Computed values

Formula, Space group, Case, Theory, Remark, Result
a-InGaZnO₄ (cooled at 3 K/ps) with interstitial O, -, "at a site where it rests at charge 0 as a peroxide ion, with O bonded to Ga at 2.06 Å, In at 2.37 Å, In at 2.44 Å, and O bonded to Ga at 1.86 Å, In at 2.44 Å", HISS, "a learned potential made the glass; not checked against measurements, and a related check on crystals missed; one site in one model; includes a lasting rearrangement of the glass", (0/2-) defect level below the bottom of the conduction band 1.29 eV; (0/2-) defect level above the top of the valence band 2.21 eV
alpha-Al2O3, R-3c, "Cl on O's site next to N on O's site, charge 0, C1 symmetry, atom: the defect's N, with 4 Al as neighbours", r2SCAN meta-GGA, -, "ω_E (stiffest axis, all other atoms clamped) 847 1/cm; Einstein wavenumber along the intermediate principal axis (all other atoms fixed) 743 1/cm; single-atom vibrational frequency in the softest direction with all other atoms frozen 570 1/cm"
V_O near the a-Al₂O₃/bixbyite-In₂O₃(001) interface, -, "2.5 Å into the bixbyite In2O3 from interface 2, total charge +1, reaction: H in the O vacancy → the vacancy + H on a nearby anion", HSE06 + transition-state theory with a kT/h prefactor, one path at one site in one model; not checked against measurements, log10 of the zero-point-energy-corrected forward reaction frequency in Hz (s⁻¹) at 125 °C -8.9; log10 of the zero-point-energy-corrected forward reaction frequency in Hz (s⁻¹) at 400 °C 0.2
amorphous SiO₂ with 4.1 OH per 100 Å² of surface, -, "reaction O-H* + Ru(PhEt)(Et-chd) → O-Ru(PhEt)(Et-chd·H)* (Ru(PhEt)(Et-chd) = (1-ethyl-1,4-cyclohexadiene)(ethylbenzene)ruthenium) at a full inhibitor layer of bis(dimethylamino)dimethylsilane (bound by SiMe2(NMe2)2 + H* → SiC4H12N* + C2H7N; 2.1 per nm²), less one molecule per cell,, slab cell with a surface area of 1.45 nm²", HSE06-D3(BJ)//r2SCAN+rVV10, not checked against measurements; a spectator ligand has slipped on or left its metal; one patch of a glass that a learned potential made; the reference layer relaxed to a lower form; the slab has a lower form, "energy of the transition state with respect to the separated reactants 0.82 eV; activation barrier from the adsorbed state 1.96 eV; change in transition-state energy due to the inhibitor (inhibited − uninhibited, most favorable site on each) 1.63 eV"
Si₃₀C₁₀O₅₅H₃₀ model of organosilicate glass (SiCOH) with a methyl-to-silicon ratio of 1:3, -, "reaction Si-O + H2O → Si-OH + H-O of one molecule with one Si-O bond, for one representative 1.6 Å Si–O bond, attacked Si coordinated by 4 O, leaving O by 2 Si, Si–O–Si angle 164°", rev-vdW-DF2 on r2SCAN+rVV10 geometries, "barely checked against measurements; the glass is a bond-switching model; probably about 0.2 eV too low, to judge by coupled cluster on molecules; a higher saddle may lie on the way", TS energy (relative to the isolated molecule and bare glass) 1.52 eV; activation energy E_a from the lowest-energy pre-reaction state at the bond 1.84 eV
monoclinic HfO2, P21/c, "Se on O's site, on the O site with 4 Hf neighbours at a mean 2.20 Å, net spin 0 μB at charge +4 and 1 μB at charge +3, in a metastable form at charge +3", r2SCAN + one-dimensional multiphonon theory with HSE06 coupling, "it has rearranged away from the named sites; one charge is never the lowest (negative U); from an extrapolated curve; other routes probably dominate; such values missed their lab check badly, and real capture can be far faster", σ_n(T = 300 K) for direct multiphonon capture of an electron at a defect of charge +4 2e-15 cm²
"otherwise H-covered Si(001)-2×1, with its top layer of Ge", -, "band of the symmetric B-H stretch of BH2 bonded to two Ge (one mode per cell) at the reacting site after the step B2H6(g) → BH3* + BH3(g) (at the two atoms of one dimer (bare Ge and bare Ge)), 2.4 nm² cell", r2SCAN+rVV10, the product may have lower forms, harmonic vibrational frequency 2525 1/cm; ν_anh (Morse estimate) 2423 1/cm; harmonic vibrational frequency upon H-to-D isotopic substitution 1820 1/cm
monoclinic ZrO2, P21/c, "Cu on Zr's site, charge 0, spin 1/2, about C1 symmetry, nucleus: Cu with 4 O at 1.81 to 1.89 Å, part of the defect, 3.07 Å from the atom with the most spin", DD-PBE0 on HSE06 geometries, transition-metal guests' couplings missed their lab check, Fermi contact contribution to the ⁶³Cu hyperfine coupling -4.81 MHz; ⁶³Cu anisotropic hyperfine constant b (A∥ = a + 2b) 2.23 MHz
c-In₂O₃, -, "Mn substituting for In, lowest formation energy configuration for each q", DD-r2SCAN, the supercell may bias an open shell's anisotropy; not checked against measurements, "lowest principal value of the elastic dipole tensor for q = +1, E_F = E_VBM (positive = expansive) -13.3 eV; middle eigenvalue of the elastic dipole tensor, charge state +1, E_F at the valence band maximum (positive for lattice expansion) -13.3 eV; most positive principal value of the elastic dipole tensor for charge state +1, Fermi level pinned at the VBM (positive for an expansive defect) -9.7 eV"
Ti(HF)NF₃ on N/Ti-terminated TiN(100), -, -, RPBE//rev-vdW-DF2, "the same calculation in rev-vdW-DF2 missed its lab check; some starts fell apart, so it may be short-lived", "energy of formation from Ti(s), HF(g), NH₃(g) and H₂(g) -5.73 eV"
clean (0001) surface of ruthenium, -, "full inhibitor layer of 3-hexyne (bound by hexyne → C6H9* + ½ H2), surface cell area 1.57 nm², 3.2 molecules nm⁻²", RPBE//r2SCAN+rVV10, r2SCAN+rVV10 missed its lab check on layers' densities and losses, mean energy of reaction per molecule -0.51 eV; reaction energy for returning the most weakly bound molecule to the layer 1.30 eV
half-monolayer (2×1) phase of O in triply coordinated sites on Mo(110), -, "surface Mo atom (bonded to O and 10 Mo, and to C of the adsorbate; 1.0 Å below the adsorbate-free surface's top heavy atom) beside intact adsorbed tricarbonyl(2,3-dimethylbutadiene)ruthenium, 0.89 nm⁻² coverage", r2SCAN on r2SCAN+rVV10 geometries, "at best metastable, as a reacted form is lower", "atoms-in-molecules (AIM) charge on Mo in the ground state 0.71 e; Mo Bader charge (core-hole state, incl. hole charge) 0.25 e"